Computed values

We ran B3LYP-D4/C-PCM on the intermediate (INT) along the aqueous-phase pathway for Ti–O bond breaking by Cl⁻ in the Ti(OH)₃-OTi(OH)₃ cluster model of TiO₂ (3 further explicit waters, etchant at 1 mol/L, a path on which the metal first binds the new group; at this point: with the bond whole and a new group other than water on the metal) and found that its distance between the central Ti and the leaving O is 2.034 Å, its d(Ti–Cl) of the new bond is 2.414 Å and its angle of the new bond relative to the bond to the leaving group is 152 degrees.

We ran B3LYP-D4/C-PCM on transition state 3 of the Ti(OH)₃-OTi(OH)₃ + HF₂⁻ reaction in water (Ti–O scission pathway, cluster model of TiO₂) (3 further explicit waters, etchant at 1 mol/L, a path on which the metal first binds the new group; at this point: H transfer) and found that its distance between the central Ti and the leaving O is 1.947 Å and its imaginary frequency magnitude is 507 1/cm.

When the gas-phase formation of Ti(HCOO)Br₃ and HBr from TiBr₄ and HCOOH by protonolysis is calculated with ωB97X-D3(BJ), the r_Ti–O (new bond in product 1) is 2.01 Å, the Mayer bond order of the new Ti-O bond in the first product is 1.21, the Hirshfeld charge q(Ti) in the first product is 0.39 e, the r_H–Br (new bond in product 2) is 1.42 Å and the Mayer bond order between the newly bonded H and Br atoms in the second product is 0.99.

When the fourth transition state in the aqueous cleavage of the Ti-O bond of TiF3-OTi(OH)3 (a cluster model of TiO2) by HF2⁻ (3 further explicit waters, etchant at 1 mol/L, a path on which the metal first binds the new group; at this point: Ti-O breaks) is calculated with B3LYP-D4/C-PCM, the distance between the central Ti and the leaving O is 3.220 Å and the imaginary frequency magnitude is 39 1/cm.

We ran ωB97X-D3(BJ) on gaseous Ti(O)H⁻ (triplet, anion of: hydridooxotitanium) and found that its interatomic distance d(Ti-O) is 1.648 Å, its interatomic distance d(Ti-H) is 1.866 Å and its H–Ti–O angle is 120 degrees.

We ran B3LYP-D4/C-PCM on the fourth transition state in the aqueous cleavage of the Ti-O bond of Ti(OH)3-OTi(OH)3 (a cluster model of TiO2) by H2PO4⁻ (3 further explicit waters, etchant at 1 mol/L, a path on which the metal first binds the new group; at this point: Ti-O breaks) and found that its distance between the central Ti and the leaving O is 2.151 Å and its imaginary frequency magnitude is 99 1/cm.

When TS3 (Ti(OH)₃-OTi(OH)₃ + HF, Ti–O cleavage path, TiO₂ cluster model, aq.) (3 further explicit waters, etchant at 1 mol/L, a path on which the metal first binds the new group; at this point: Ti-O breaks) is calculated with B3LYP-D4/C-PCM, the distance between the central Ti and the leaving O is 2.756 Å and the imaginary frequency magnitude is 82 1/cm.

We ran B3LYP-D4/C-PCM on the first intermediate species in the splitting of the Ti–O linkage of Ti(OH)₃–OTi(OH)₃ (a molecular cluster model of TiO₂) by NH₃ attack in water (3 further explicit waters, etchant at 1 mol/L, a path on which the metal first binds the new group; at this point: with the bond whole and a new group other than water on the metal) and found that its distance between the central Ti and the leaving O is 1.958 Å, its d(Ti–N) of the new bond is 2.205 Å and its angle of the new bond relative to the bond to the leaving group is 83 degrees.

We ran B3LYP-D4/C-PCM on the intermediate in the aqueous cleavage of the Ti-O bond of TiF3-OTi(OH)3 (a cluster model of TiO2) by HF with H3O⁺ (3 further explicit waters, etchant at 1 mol/L, its parts already together, a path on which the metal first binds the new group; at this point: with the bond whole and a new group other than water on the metal) and found that its distance between the central Ti and the leaving O is 1.942 Å.

When the second intermediate in the aqueous cleavage of the Ti-O bond of Ti(OH)3-OSi(OH)3 (a cluster model of a silicate of Ti) by HF2⁻ (3 further explicit waters, etchant at 1 mol/L, a path on which the metal first binds the new group; at this point: with the bond whole and a new group other than water on the metal) is calculated with B3LYP-D4/C-PCM, the distance between the central Ti and the leaving O is 1.867 Å.

We ran B3LYP-D4/C-PCM on the second intermediate in the aqueous cleavage of the Ti-O bond of Ti(OH)3-OTi(OH)3 (a cluster model of TiO2) by HF2⁻ (3 further explicit waters, etchant at 1 mol/L, a path on which the metal first binds the new group; at this point: with the bond whole and a new group other than water on the metal) and found that its distance between the central Ti and the leaving O is 1.922 Å.

We ran B3LYP-D4/C-PCM on the first intermediate in the aqueous cleavage of the Ti-O bond of Ti(OH)2F-OTi(OH)3 (a cluster model of TiO2) by H2O2 (keeping its O-O bond) (3 further explicit waters, etchant at 1 mol/L, a path on which the metal first binds the new group; at this point: with the bond whole and a new group other than water on the metal) and found that its distance between the central Ti and the leaving O is 1.800 Å.

When the second transition state in the aqueous cleavage of the Ti-O bond of Ti(OH)3-OTi(OH)3 (a cluster model of TiO2) by HF2⁻ with NH4⁺ (3 further explicit waters, etchant at 1 mol/L, its parts already together, a path on which the metal first binds the new group; at this point: Ti-F forms) is calculated with B3LYP-D4/C-PCM, the distance between the central Ti and the leaving O is 1.831 Å, the imaginary frequency magnitude is 80 1/cm, the r(Ti–F, forming) is 2.891 Å and the angle between the incoming and leaving groups at the reaction center is 80 degrees.

We ran ωB97X-D3(BJ) on gaseous TiOCl⁻ (triplet, anion of: chlorooxotitanium) and found that its interatomic distance d(Ti-O) is 1.647 Å, its interatomic distance d(Ti-Cl) is 2.382 Å and its Cl–Ti–O angle is 128 degrees.

When the gas-phase reaction Ti(N(CH3)2)4 + C6H5OH → Ti(OC6H5)(N(CH3)2)3 + HN(CH3)2 (second reactant: a molecular model of a phenolic hydroxyl; surface modeled: an oxidised carbon mask, or a resist) is calculated with ωB97X-D3(BJ), the r_Ti–O (new bond in product 1) is 1.86 Å, the Mayer bond order of the new Ti-O bond in the first product is 0.77, the Hirshfeld charge q(Ti) in the first product is 0.53 e, the r_H–N (new bond in product 2) is 1.01 Å and the Mayer bond order between the newly bonded H and N atoms in the second product is 0.98.

When TiF₃-OTi(OH)₃(aq) (reactant, before attack at the bond written as a dash) is calculated with B3LYP-D4/C-PCM, the distance between the central Ti and the leaving O is 1.740 Å.